GGA-PBE run on Cd3S2Se2Te2Zn3 (Pm, #6), superlattice, 1/1 stacking finished: average distance d_avg from Zn to the 4 nearest atoms = 2.531 angstrom, average distance d_avg from Cd to the 4 nearest atoms = 2.692 angstrom
GGA-PBEsol run on HfN4TiZr2 (P-6m2, #187), superlattice, 1/1 stacking finished: calculated band gap Eg = 0.00 eV
PBE+D3(BJ) run on PdPtSe4 (P2/m, #10) finished: mean density of states in a window of roughly ±0.4 eV centred on EF = 0.343 states/eV per atom
LDA run on Au4CsKNa2 (Pmmm, #47), superlattice, 1/1 stacking finished: average volume per atom = 24.4 Å³ per atom
PBE+D3(BJ) run on Hf2S2SeTe (P3m1, #156), superlattice, 3/3 stacking finished: crystal density = 7.257 g/cm^3, avg. NN distance rNN = 2.613 angstrom, lattice parameter along the a axis = 3.690 angstrom, c-axis length = 36.55 angstrom, average distance d_avg from Se to the 3 nearest atoms = 2.675 angstrom, average distance d_avg from Te to the 3 nearest atoms = 2.876 angstrom
LDA run on BiSbSe2Te, two-dimensional structure, bilayer, 180° twist, Se on top of Se (remark: doubtful) finished: E_vac − E_VBM = 5.57 eV
GGA-PBEsol run on TiW2 (Fmmm) finished: mean density of states in a window of roughly ±0.4 eV centred on EF = 0.937 states/eV per atom
rSCAN run on MoS2, two-dimensional structure, 2L, θ = 180°, S atop Mo finished: calculated Eg^dir = 1.852 eV
GGA-PBEsol run on CoCu4NiSn2 (Amm2, #38), superlattice, 1/1 stacking finished: mean density of states in a window of roughly ±0.4 eV centred on EF = 0.585 states/eV per atom
rev-vdW-DF2 run on GaIn2Se4, two-dimensional structure, bilayer, parallel stacking, Se over In finished: mean density of states in a window of roughly ±0.2 eV centred on EF = 0.444 states/eV per atom
HSE06@PBE run on S2Sn, two-dimensional structure, bilayer, 180° twist, S on top of S finished: calculated band gap Eg = 2.24 eV
rev-vdW-DF2 run on Ge3S2SeSnTe (Pm, #6), superlattice, 2/2 stacking finished: me* = 0.32 m0
GGA-PBEsol run on MoSSe, two-dimensional structure, bilayer, parallel stacking, Se over Mo finished: calculated band gap Eg = 0.79 eV
optB88-vdW run on Mo6NbW (Pmmm, #47), superlattice, 2/2 stacking finished: ΔEf = -0.04 eV/atom
GGA-PBE run on rock salt BrLi finished: calculated band gap Eg = 4.91 eV [observed: band gap = 7.6 eV (rock salt, mostly low-temperature values)]
GGA-PBEsol run on AlIn3N2Sb2 (Pmm2, #25) finished: mean density of states in a window of roughly ±0.4 eV centred on EF = 0.331 states/eV per atom
PET-OMat-S (machine-learned potential) run on TmFe2SiGe (I4mm), 1 + 1 superlattice finished: bulk elastic modulus = 133 GPa
r2SCAN+D3(BJ) run on In2SSe, two-dimensional structure, 2L, θ = 180°, S atop In (remark: doubtful) finished: EA = 4.34 eV
PBE+D3 run on Zn2PI, sheet, two layers, turned 180°, I over I (remark: doubtful) finished: E_vac − E_VBM = 4.40 eV
LDA run on Ge2HfSi2V2Zr (Pmm2, #25), superlattice, 1/1 stacking finished: average volume per atom = 15.5 Å³ per atom
rev-vdW-DF2 run on MoTe2, two-dimensional structure, 2L, θ = 180°, Te atop Mo finished: EA = 4.08 eV
PBE+D3+U run on Zn2GeSe2S2 (P-42m), 2 + 2 superlattice (remark: doubtful) finished: me* = 0.40 m0
r²SCAN run on Ge2NiPd (Pmc21, #26) (remark: doubtful: it includes the strain energy of another functional's geometry) finished: ΔEf = -0.34 eV/atom
PET-MAD-S 1.6+D3(BJ) (machine-learned potential) run on NaBiTe2 (P3m1) finished: ΔEf = -0.46 eV/atom